Simulation summary

Q: What does ωB97M-V/C-PCM//B3LYP-D4 give for the aqueous cleavage of the Si-H bond of SiH3-H by water (helped by NH3) (3 further explicit waters, etchant at 1 mol/L, associative path) (remark: this method missed its lab check; rough, as its top isn't a saddle)?
A: The Gibbs energy barrier at 25 °C (largest rise from the reactants or any minimum reached first) is 97.1 kJ/mol and the log10 of the Eyring rate per bond in s⁻¹ (25 °C, 1 mol/L of etchant) is -4.2.

Q: What does ωB97M-V/SMD//B3LYP-D4 give for the H$_2$O$_2$-induced oxidation in water of the Cd–Se linkage in a Cd(OH)(H$_2$O)$_2$–SeH cluster representing CdSe (explicit solvation by 3 extra waters, 1 molar etchant, oxidation in more than one elementary step) (remark: this method missed its lab check; probably too high, as this functional overestimates saddles with a long O-O bond; the metal has fewer neighbors than in many solids, so may react far more easily than its film; the metal may hold too few waters; ωB97M-V's barriers on metals are below measured ones)?
A: The Gibbs energy barrier at 25 °C (largest rise from the reactants or any minimum reached first) is 115.5 kJ/mol and the log10 of the Eyring rate per bond in s⁻¹ (25 °C, 1 mol/L of etchant) is -7.4.

Q: What does r2SCAN-D4/SMD//B3LYP-D4 give for the aqueous cleavage of the Si-C bond of SiF3-CH=CH2 (a cluster model of a low-k film, as made or after a plasma) by HF (plus 3 explicit H2O, etchant conc. 1 M, proceeding associatively) (remark: this method missed its lab check)?
A: The Gibbs energy barrier at 25 °C (largest rise from the reactants or any minimum reached first) is 86.1 kJ/mol and the log10 of the Eyring rate per bond in s⁻¹ (25 °C, 1 mol/L of etchant) is -2.3.

Task: estimate the r2SCAN-D4/SMD//B3LYP-D4 result for aqueous-phase Si-C bond scission by acidic hydrolysis (H$_3$O⁺) in the Si(OH)$_3$-CH$_2$Si(OH)$_3$ cluster model of SiC or SiCO (3 additional explicit water molecules, 1 M etchant, dissociative pathway) (remark: this method missed its lab check; probably too high, as the hydronium must stay beside the bond).
Answer: Gibbs energy barrier at 25 °C (largest rise from the reactants or any minimum reached first) 143.6 kJ/mol and log10 of the Eyring rate per bond in s⁻¹ (25 °C, 1 mol/L of etchant) -12.4

Q: What does ωB97M-V/C-PCM//B3LYP-D4 give for the aqueous cleavage of the Si-O bond of SiF-O at a corner of the prism Si$_6$O$_9$, on the edge between its two triangles, whose other corners bear H (a cluster model of SiO$_2$) by H$_3$PO$_4$ (plus 3 explicit H2O, etchant conc. 1 M, proceeding associatively) (remark: this method missed its lab check; the vibrations don't confirm a saddle)?
A: The Gibbs energy barrier at 25 °C (largest rise from the reactants or any minimum reached first) is 70.2 kJ/mol and the log10 of the Eyring rate per bond in s⁻¹ (25 °C, 1 mol/L of etchant) is 0.5.

Task: estimate the ωB97M-V/SMD//B3LYP-D4 result for the aqueous cleavage of the Si-Si bond of SiH(OSiH3)2-SiH3 (a cluster model of silicon's native oxide) by OH⁻ (3 further explicit waters, etchant at 1 mol/L, associative path) (remark: this method missed its lab check).
Answer: Gibbs energy barrier at 25 °C (largest rise from the reactants or any minimum reached first) 35.7 kJ/mol, log10 of the Eyring rate per bond in s⁻¹ (25 °C, 1 mol/L of etchant) 6.5 and log10 of the second-order Eyring rate constant per bond in L mol⁻¹ s⁻¹ (25 °C, dilute limit) 6.5

Task: estimate the r2SCAN-D4/SMD//B3LYP-D4 result for HCl-mediated In–N bond scission in the InN model cluster InCl$_2$(H$_2$O)-NHIn(OH)$_2$(H$_2$O) in water (route starting with metal binding of the new group, in 1 M pre-associated etchant with 3 extra explicit solvent waters) (remark: this method missed its lab check; the metal has fewer neighbors than in many solids, so may react far more easily than its film; the metal may hold too few waters; ωB97M-V's barriers on metals are below measured ones; forms with a further bridge, which can be much lower, were left out).
Answer: Gibbs energy barrier at 25 °C (largest rise from the reactants or any minimum reached first) 60.1 kJ/mol and log10 of the Eyring rate per bond in s⁻¹ (25 °C, 1 mol/L of preassociated etchant) 2.3

Task: estimate the ωB97M-V/SMD//B3LYP-D4 result for the attack of aqueous F⁻, accompanied by NH$_4$⁺, on SiGe (modeled by the Ge(OH)$_3$-SiH$_3$ cluster) with rupture of the Ge–Si bond (associative route in 1 M pre-associated etchant with 3 extra explicit solvent waters) (remark: this method missed its lab check; ωB97M-V's barriers for Ge and SiGe are far above those from measured etch rates).
Answer: Gibbs energy barrier at 25 °C (largest rise from the reactants or any minimum reached first) 149.0 kJ/mol and log10 of the Eyring rate per bond in s⁻¹ (25 °C, 1 mol/L of preassociated etchant) -13.3

Task: estimate the DLPNO-CCSD(T)/CBS//B3LYP-D4 plus ωB97M-V/SMD solvation result for the aqueous oxidation of the Si-C bond in Si(OH)F$_2$-CH$_2$SiH$_3$, a cluster model of SiC or SiCO, by the HO$_2$⁻ anion (explicit solvation by 3 extra waters, 1 molar etchant, oxidation in more than one elementary step) (remark: this method missed its lab check; B3LYP-D4 and ωB97M-V disagree, so the saddle may be misplaced).
Answer: Gibbs energy barrier at 25 °C (largest rise from the reactants or any minimum reached first, even off the path) 95.3 kJ/mol and log10 of the Eyring rate per bond in s⁻¹ (25 °C, 1 mol/L of etchant) -3.9

Q: What does r2SCAN-D4/SMD//B3LYP-D4 give for the aqueous cleavage of the Si-O bond of Si(CH3)2-O in the ring Si(CH3)2O(SiH2O)3 (a cluster model of a low-k organosilicate) by acid hydrolysis with H3O⁺ (extra explicit waters: 3, etchant: 1 M, mechanism: direct (no adduct), path: alternative to the lowest found) (remark: this method missed its lab check; probably too high, as the hydronium must stay beside the bond)?
A: The Gibbs energy barrier at 25 °C (largest rise from the reactants or any minimum reached first) is 103.1 kJ/mol.

Task: estimate the r2SCAN-D4/SMD//B3LYP-D4 result for the aqueous scission of the silicon–nitrogen bond in Si(CH$_3$)$_2$(NH$_2$)-NHSiH$_3$ (a molecular model for SiCN) by H$_3$PO$_4$ in the presence of H$_3$O⁺ (1 M pre-complexed etchant, +3 explicit H2O, associative route, alternative to the lowest route found) (remark: this method missed its lab check; rough, as a constrained structure stands in for a saddle; ωB97M-V's Si-N barriers are far below those from measured etch rates).
Answer: Gibbs energy barrier at 25 °C (largest rise from the reactants or any minimum reached first) 38.7 kJ/mol

Task: estimate the ωB97M-V/C-PCM//B3LYP-D4 result for the aqueous cleavage of the Cd-Se bond of Cd(OH)(H2O)2-SeH (a cluster model of CdSe) by HBr (3 further explicit waters, etchant at 1 mol/L, its parts already together, a path on which the metal first binds the new group) (remark: this method missed its lab check; the metal has fewer neighbors than in many solids, so may react far more easily than its film; the metal may hold too few waters; ωB97M-V's barriers on metals are below measured ones).
Answer: Gibbs energy barrier at 25 °C (largest rise from the reactants or any minimum reached first) 51.1 kJ/mol and log10 of the Eyring rate per bond in s⁻¹ (25 °C, 1 mol/L of preassociated etchant) 3.8

Task: estimate the PBE0-D3(BJ)/SMD//B3LYP-D4 result for aqueous-phase rupture of the Si–O linkage in Si(OSiH$_3$)$_2$(OH)-OH, a cluster mimicking SiO$_2$, by a pair of HF molecules (associative route in 1 M pre-associated etchant with 3 extra explicit solvent waters) (remark: this method missed its lab check).
Answer: Gibbs energy barrier at 25 °C (largest rise from the reactants or any minimum reached first) 65.2 kJ/mol and log10 of the Eyring rate per bond in s⁻¹ (25 °C, 1 mol/L of preassociated etchant) 1.4

Q: What does ωB97M-V/C-PCM//B3LYP-D4 give for Si–Ge bond cleavage in Si(OH)F$_2$-GeH$_3$ (a cluster model of SiGe) by HF$_2$⁻ in aqueous solution (3 additional explicit water molecules, 1 M etchant, associative pathway, not the lowest path found) (remark: this method missed its lab check; ωB97M-V's barriers for Ge and SiGe are far above those from measured etch rates)?
A: The Gibbs energy barrier at 25 °C (largest rise from the reactants or any minimum reached first) is 56.7 kJ/mol.

Q: What does LC-ωPBE-D3(BJ)/SMD//B3LYP-D4 give for the aqueous cleavage of the Si-N bond of Si(NHSiH3)2(NH2)-NH2 (a cluster model of silicon nitride) by HF2⁻ with NH4⁺ (3 further explicit waters, etchant at 1 mol/L, its parts already together, associative path) (remark: this method missed its lab check; ωB97M-V's Si-N barriers are far below those from measured etch rates)?
A: The Gibbs energy barrier at 25 °C (largest rise from the reactants or any minimum reached first, even off the path) is 29.9 kJ/mol and the log10 of the Eyring rate per bond in s⁻¹ (25 °C, 1 mol/L of preassociated etchant) is 7.6.

Q: What does ωB97M-V/SMD//B3LYP-D4 give for the aqueous-phase oxidation of SiH$_3$-GeH$_3$ (a cluster representing SiGe) at the Si-Ge bond by the ClO⁻ ion (alternative path (not the lowest found) via multi-step oxidation, 3 extra explicit waters, 1 M etchant) (remark: this method missed its lab check; the vibrations don't confirm a saddle; only the oxidant's O transfer was searched, and its Cl transfer may be much faster; ωB97M-V's barriers for Ge and SiGe are far above those from measured etch rates)?
A: The Gibbs energy barrier at 25 °C (largest rise from the reactants or any minimum reached first) is 62.6 kJ/mol.

Q: What does ωB97M-V/SMD//B3LYP-D4 give for HCl-mediated Y–O bond scission in the Y$_2$O$_3$ model cluster Y(OH)$_2$(H$_2$O)-OY(OH)$_2$(H$_2$O) in water (with 3 extra explicit solvent waters and 1 molar etchant (already assembled), an alternative to the lowest-lying pathway found, new ligand first attaches to the metal center) (remark: this method missed its lab check; the metal has fewer neighbors than in many solids, so may react far more easily than its film; the metal may hold too few waters; ωB97M-V's barriers on metals are below measured ones; forms with a further bridge, which can be much lower, were left out)?
A: The Gibbs energy barrier at 25 °C (largest rise from the reactants or any minimum reached first) is 56.6 kJ/mol.

Q: What does PBE0-D3(BJ)/SMD//B3LYP-D4 give for the aqueous oxidation of the Si-H bond of Si(SiH3)2F-H (a cluster model of silicon) by H2O2 with NH3 (3 further explicit waters, etchant at 1 mol/L, its parts already together, multistep oxidation) (remark: this method missed its lab check)?
A: The Gibbs energy barrier at 25 °C (largest rise from the reactants or any minimum reached first) is 51.2 kJ/mol and the log10 of the Eyring rate per bond in s⁻¹ (25 °C, 1 mol/L of preassociated etchant) is 3.8.

Q: What does ωB97M-V/SMD//B3LYP-D4 give for the H$_3$O⁺-promoted hydrolysis of the Si–N bond of the Si3N4 model cluster SiF$_3$-NHSiH$_3$ in water (with 1 more explicit water and 1 M etchant, adduct-forming associative path) (remark: this method missed its lab check; with so few waters the barrier may be far off; ωB97M-V's Si-N barriers are far below those from measured etch rates)?
A: The Gibbs energy barrier at 25 °C (largest rise from the reactants or any minimum reached first) is 54.7 kJ/mol, the log10 of the Eyring rate per bond in s⁻¹ (25 °C, 1 mol/L of etchant) is 3.2 and the log10 of the second-order Eyring rate constant per bond in L mol⁻¹ s⁻¹ (25 °C, dilute limit) is 3.2.

Task: estimate the LC-ωPBE-D3(BJ)/SMD//B3LYP-D4 result for the aqueous oxidation of the Si-P bond of SiH2(OH)-PH2 (a cluster model of phosphorus-doped silicon) by H2O2 with F⁻ (3 further explicit waters, etchant at 1 mol/L, its parts already together, an alternative to the lowest path found, multistep oxidation) (remark: this method missed its lab check).
Answer: Gibbs energy barrier at 25 °C (largest rise from the reactants or any minimum reached first) 115.5 kJ/mol

Task: estimate the ωB97M-V/SMD//B3LYP-D4 result for HF-mediated Y–O bond scission in the Y$_2$O$_3$ model cluster Y(OH)F(H$_2$O)-OY(OH)$_2$(H$_2$O) in water (1 M etchant, 3 more waters treated explicitly, bond from the metal to the incoming group forms first) (remark: this method missed its lab check; the metal has fewer neighbors than in many solids, so may react far more easily than its film; the metal may hold too few waters; ωB97M-V's barriers on metals are below measured ones; forms with a further bridge, which can be much lower, were left out).
Answer: Gibbs energy barrier at 25 °C (largest rise from the reactants or any minimum reached first) 36.7 kJ/mol and log10 of the Eyring rate per bond in s⁻¹ (25 °C, 1 mol/L of etchant) 6.4

Task: estimate the LC-ωPBE-D3(BJ)/SMD//B3LYP-D4 result for the aqueous-phase reaction of H2O with SiF$_3$-SiH$_2$SiH$_3$ (Si cluster model) that breaks the Si-Si bond (3 additional explicit water molecules, pure water, associative mechanism) (remark: this method missed its lab check).
Answer: Gibbs energy barrier at 25 °C (largest rise from the reactants or any minimum reached first) 100.8 kJ/mol and log10 of the Eyring rate per bond in s⁻¹ (25 °C, in pure water) -4.9

Task: estimate the ωB97M-V/SMD//B3LYP-D4 result for the aqueous cleavage of the In-P bond of In(OH)2(H2O)-PH2 (a cluster model of InP) by OH⁻ (2 further explicit waters, etchant at 1 mol/L, an alternative to the lowest path found, hydrolysis) (remark: this method missed its lab check; the vibrations don't confirm a saddle; the metal has fewer neighbors than in many solids, so may react far more easily than its film; the metal may hold too few waters; ωB97M-V's barriers on metals are below measured ones).
Answer: Gibbs energy barrier at 25 °C (largest rise from the reactants or any minimum reached first) 118.6 kJ/mol

Q: What does PBE0-D3(BJ)/SMD//B3LYP-D4 give for the aqueous cleavage of the Si-N bond of Si(NHSiH3)2(OH)-NHSiH3 (a cluster model of silicon nitride) by water (helped by acetic acid) (3 further explicit waters, etchant at 1 mol/L, associative path) (remark: this method missed its lab check; ωB97M-V's Si-N barriers are far below those from measured etch rates)?
A: The Gibbs energy barrier at 25 °C (largest rise from the reactants or any minimum reached first) is 62.1 kJ/mol and the log10 of the Eyring rate per bond in s⁻¹ (25 °C, 1 mol/L of etchant) is 1.9.

Task: estimate the PBE0-D3(BJ)/SMD//B3LYP-D4 result for the aqueous cleavage of the Si-O bond of Si(OSiH3)(CH3)2-OSiH3 (a cluster model of a low-k organosilicate) by H2F3⁻ (3 further explicit waters, etchant at 1 mol/L, associative path) (remark: this method missed its lab check; a lower path may exist).
Answer: Gibbs energy barrier at 25 °C (largest rise from the reactants or any minimum reached first) 82.9 kJ/mol and log10 of the Eyring rate per bond in s⁻¹ (25 °C, 1 mol/L of etchant) -1.7

Q: What does r2SCAN-D4/SMD//B3LYP-D4 give for the cleavage of the Si–N bond in the silicon nitride model cluster Si(NH$_2$)F$_2$-N(SiH$_3$)$_2$ by aqueous HF$_2$⁻ in the presence of NH$_4$⁺ (associative route in 1 M pre-associated etchant with 3 extra explicit solvent waters) (remark: this method missed its lab check; probably overstates the barrier, as another protonated group would leave first; ωB97M-V's Si-N barriers are far below those from measured etch rates)?
A: The Gibbs energy barrier at 25 °C (largest rise from the reactants or any minimum reached first) is 40.6 kJ/mol and the log10 of the Eyring rate per bond in s⁻¹ (25 °C, 1 mol/L of preassociated etchant) is 5.7.

Task: estimate the ωB97M-V/C-PCM//B3LYP-D4 result for F⁻-induced Y–O bond scission in the Y$_2$O$_3$ model cluster YF$_2$(H$_2$O)-OY(OH)$_2$(H$_2$O) in water (1 M etchant, 3 more waters treated explicitly, bond from the metal to the incoming group forms first) (remark: this method missed its lab check; the metal has fewer neighbors than in many solids, so may react far more easily than its film; the metal may hold too few waters; ωB97M-V's barriers on metals are below measured ones; forms with a further bridge, which can be much lower, were left out).
Answer: Gibbs energy barrier at 25 °C (largest rise from the reactants or any minimum reached first) 53.5 kJ/mol and log10 of the Eyring rate per bond in s⁻¹ (25 °C, 1 mol/L of etchant) 3.4

Q: What does LC-ωPBE-D3(BJ)/SMD//B3LYP-D4 give for the aqueous cleavage of the Ge-O bond of Ge(OH)3-OGe(OH)3 (a cluster model of GeO2) by HF (no further explicit waters, etchant at 1 mol/L, an alternative to the lowest path found, associative path) (remark: this method missed its lab check)?
A: The Gibbs energy barrier at 25 °C (largest rise from the reactants or any minimum reached first) is 79.0 kJ/mol.

Task: estimate the r2SCAN-D4/SMD//B3LYP-D4 result for Ge-Ge scission by OH⁻(aq) (Ge model cluster: Ge(GeH$_3$)(OH)$_2$-GeH$_3$) (plus 2 explicit H2O, etchant conc. 1 M, proceeding associatively) (remark: this method missed its lab check; ωB97M-V's barriers for Ge and SiGe are far above those from measured etch rates).
Answer: Gibbs energy barrier at 25 °C (largest rise from the reactants or any minimum reached first) 51.8 kJ/mol and log10 of the Eyring rate per bond in s⁻¹ (25 °C, 1 mol/L of etchant) 3.7

Q: What does ωB97M-V/SMD//B3LYP-D4 give for the aqueous oxidation of the Si-Ge bond of SiH(GeH3)(OH)-GeH3 (a cluster model of SiGe) by ClO⁻ (3 further explicit waters, etchant at 1 mol/L, one-step oxidation) (remark: this method missed its lab check; only the oxidant's O transfer was searched, and its Cl transfer may be much faster; ωB97M-V's barriers for Ge and SiGe are far above those from measured etch rates)?
A: The Gibbs energy barrier at 25 °C (largest rise from the reactants or any minimum reached first) is 39.4 kJ/mol, the log10 of the Eyring rate per bond in s⁻¹ (25 °C, 1 mol/L of etchant) is 5.9 and the log10 of the second-order Eyring rate constant per bond in L mol⁻¹ s⁻¹ (25 °C, dilute limit) is 5.9.

Q: What does r2SCAN-D4/SMD//B3LYP-D4 give for reaction of Sn(CH$_3$)$_2$(OH)-OSn(OH)$_2$CH$_3$ with HF$_2$⁻ in water breaking the Sn-O bond (cluster model of a tin-oxo resist) (1 M etchant, 3 more waters treated explicitly, bond from the metal to the incoming group forms first) (remark: this method missed its lab check; the metal has fewer neighbors than in many solids, so may react far more easily than its film; the metal may hold too few waters; ωB97M-V's barriers on metals are below measured ones; forms with a further bridge, which can be much lower, were left out)?
A: The Gibbs energy barrier at 25 °C (largest rise from the reactants or any minimum reached first) is 37.9 kJ/mol and the log10 of the Eyring rate per bond in s⁻¹ (25 °C, 1 mol/L of etchant) is 6.2.

Q: What does LC-ωPBE-D3(BJ)/SMD//B3LYP-D4 give for the aqueous Si(OH)$_3$-F + H2O reaction (Si-F cleavage) (4 additional explicit water molecules, pure water, associative mechanism) (remark: this method missed its lab check)?
A: The Gibbs energy barrier at 25 °C (largest rise from the reactants or any minimum reached first) is 72.4 kJ/mol and the log10 of the Eyring rate per bond in s⁻¹ (25 °C, in pure water) is 0.1.